DFT results

When the InGa2N3(010) surface [Imm2] (20.0 Å thin film) is calculated with HSE06@PBE, the electron affinity is 4.97 eV. We ran DFT (PBE) on a nanosheet of BiSbTe3 and found that its electron affinity is 4.45 eV. We ran PBE+D3(BJ) on the rock-salt rubidium fluoride(001) surface [Fm-3m] (5.7 Å thin film) and found that its electron affinity is 0.90 eV. We ran DFT (PBE) on the (11-20) surface of wurtzite AlP [P63mc] (15.5 Å film) and found that its electron affinity is 3.80 eV. When the zinc silicon nitride(11-20) surface [P3m1] (7.6 Å thin film) is calculated with DFT (r2SCAN), the electron affinity is 3.87 eV. When the (110) surface of HfVO4 [I41md] (7.1 Å film) is calculated with DFT (PBE), the electron affinity is 4.68 eV. When the CdZnO2(11-20) surface [R3m] (5.0 Å thin film) is calculated with DFT (LDA), the electron affinity is 4.93 eV. When the SnGe5(100) surface [C2/m] (12.5 Å slab, dangling bonds saturated with H) is calculated with DFT (PBE), the electron affinity is 4.10 eV. When a Sb atom occupying a Sn lattice site (SbSn) (next to 2 S and 4 Se) in a sheet of Sn2GeSSe5 (1/6 substitution) is calculated with hybrid DFT (HSE06) (remark: doubtful), the electron affinity is 5.29 eV. When a nanosheet of SnGeS4 [I41/a] (2L) is calculated with rev-vdW-DF2, the electron affinity is 4.75 eV. We ran DFT (PBE) on the (100) surface plane of titanium dioxide(B) [C2/m] (5.9 Å thin film) and found that its electron affinity is 4.54 eV. Measurements on TiO2 (phase not stated) find an electron affinity of 4.1 eV (from conduction band minimum versus vacuum). When the BiSi2TaO8(100) surface [I-4m2] (10.3 Å thin film) is calculated with DFT (LDA), the electron affinity is 4.68 eV. We ran hybrid DFT (HSE06) on the Al2PAs(11-20) surface [P3m1] (11.8 Å thin film) and found that its electron affinity is 3.66 eV. When the calcium carbide(001) surface [I4/mmm] (6.3 Å thin film) is calculated with hybrid DFT (HSE06), the electron affinity is 3.25 eV. We ran DFT (LDA) on the BAlN2(010) surface [Pmn21] (20.2 Å thin film) and found that its electron affinity is 4.72 eV. When the (11-20) surface of NaSnN [P63mc] (10.0 Å film) is calculated with vdW-DF-C09, the electron affinity is 2.49 eV. When a nanosheet of aluminum monoselenide [C2/m] (3L) is calculated with HSE06@PBE, the electron affinity is 3.26 eV. We ran PBE+D3(BJ) on a nanosheet of LaYGeI2 [R3m] (2L) (remark: doubtful) and found that its electron affinity is 4.71 eV. When a nanosheet of chromium triiodide is calculated with DFT (r2SCAN), the electron affinity is 4.38 eV. When a nanosheet of BiSbS3 [R3m] (number of layers: 1) is calculated with DFT (LDA) (remark: doubtful), the electron affinity is 5.44 eV. When the Cs2PtH3F3(110) surface [Fmm2] (6.2 Å thin film) is calculated with DFT (r2SCAN), the electron affinity is 2.47 eV. When the (110) surface of rock-salt CaS [Fm-3m] (10.0 Å film) is calculated with AM05 (remark: doubtful), the electron affinity is 2.85 eV. We ran hybrid DFT (HSE06) on a (11-20) film of CaMg2Bi2 (about 10 Å thick, with As for the outermost Bi) and found that its electron affinity is 3.03 eV. We ran DFT (r2SCAN) on the CaTiO2Te(11-20) surface [P3m1] (7.3 Å thin film) and found that its electron affinity is 3.28 eV. When the zirconium dioxide(100) surface [P42/nmc] (9.0 Å thin film) is calculated with DFT (PBE), the electron affinity is 2.09 eV. In the lab, ZrO2 (phase not stated) shows an electron affinity of 2.5 eV. We ran DFT (PBEsol) on a (111) slab of cesium hexachlorogermanate (≈11 Å thick, Cs → Ag substitution at the outermost Cs sites) and found that its electron affinity is 5.64 eV. We ran r2SCAN+D3(BJ) on the InGaAlP3(010) surface [Cm] (5.9 Å thin film) and found that its electron affinity is 4.80 eV. We ran PBE+D3 on the α-quartz silica(0001) surface (9.1 Å thin film) and found that its electron affinity is 4.76 eV. In experiments on SiO2 (amorphous), the electron affinity is 0.9 eV (298 K). When a nanosheet of antimony triselenide [Pnma] (number of layers: 1) is calculated with DFT (LDA), the electron affinity is 4.67 eV. Experimentally, Sb2Se3 (Pnma) has an electron affinity of 4.15 eV. We ran r2SCAN+D4 on the Al5P2As3(100) surface [I-4m2] (7.9 Å thin film) and found that its electron affinity is 4.19 eV. When a sheet of Na2ReI4Br2 is calculated with DFT (PBE), the electron affinity is 5.08 eV. When the SrCuP(11-20) surface [P63/mmc] (4.1 Å thin film) is calculated with DFT (PBE), the electron affinity is 2.46 eV.